Simulation summary

compound; case; method; remark; E(+3/+2) − EV, with EV of amorphous In2O3 [eV]
Ge_In near the a-HfO2/a-In2O3 interface; 3.1 Å from interface 1 on the amorphous In2O3 side; TASK; "one site in one model; a metastable level in HSE06; the glass itself may hold the carrier; includes a wider rearrangement of the stack; involves a charge at which the stack's own anions bond to each other; the same calculation in HSE06 missed its lab check"; 0.94